Simulation summary

According to GGA-PBEsol, monoclinic cesium strontium chloride (space group Cm) (-0.75% uniaxial strain along [100]) (remark: doubtful) has a shortest distance from Cs to its first shell of neighbours of 3.671 Å and a longest distance from Cs to its first shell of neighbours of 4.319 Å.
At the GGA-PBEsol level, Cs2SiSe3 (space group C2/m) shows a shortest distance from Cs to its first shell of neighbours of 3.531 Å and a longest distance from Cs to its first shell of neighbours of 4.031 Å.